| compound | symmetry | case | method | remark | defect formation energy [eV] |
|---|---|---|---|---|---|
| Cu2SnTe3 | Imm2 | neutral Sn vacancy, Sn-rich | r2SCAN+rVV10 | ends as Cu on Sn's site, 4.4 Å from a vacancy of Cu | 0.9 |
| tetragonal Mn2HfS4 | No. 91 | neutral Hf-site vacancy, Hf-rich | r²SCAN | ends as Mn on Hf's site, 4.5 Å from a vacancy of Mn | 6.1 |
| cubic ScPdPtGa | No. 216 | neutral Pt-site vacancy, Pt-rich | r²SCAN | ends as Pd on Pt's site beside a vacancy of Pd | 1.0 |
| Zr3AlC2 MAX phase | No. 194 | neutral Zr-site vacancy, site 4f at 1/3 2/3 0.13, Zr-rich | r²SCAN | ends as Al on Zr's site beside a vacancy of Al | 4.1 |
| cubic La6Mg23Sb | No. 225 | neutral La-site vacancy, La-rich | r²SCAN | ends as Mg on La's site beside a vacancy of Mg | 2.6 |
| tetragonal Ag2CdSiSe4 | No. 121 | neutral Cd-site vacancy, Cd-rich | r2SCAN+rVV10 | ends as Ag on Cd's site beside a vacancy of Ag | 1.9 |
| hexagonal Zr5NiSb3 | No. 193 | neutral Sb-site vacancy, Sb-rich | r²SCAN | ends as Ni on Sb's site beside a vacancy of Ni | 2.9 |
| MgInAlSe4 | I-4 | neutral In vacancy, In-rich | r2SCAN+rVV10 | ends as Al on In's site beside a vacancy of Al | 3.9 |
| rock-salt HoTe | Fm-3m | neutral Ho vacancy, Ho-rich | r2SCAN+rVV10 | - | 0.0 |
| B2 nickel monoaluminide | - | neutral Al-site vacancy, Al-rich | r²SCAN | ends as Ni on Al's site beside a vacancy of Ni | 2.2 |
| orthorhombic BaGd2O4 | No. 62 | neutral Gd-site vacancy, site 4c at 0.08 0.25 0.39, Gd-rich | r²SCAN | - | 12.3 |
| In7GaP8 | F-43m | neutral Ga vacancy, Ga-rich | r2SCAN+rVV10 | ends as P on Ga's site beside a vacancy of P | 4.1 |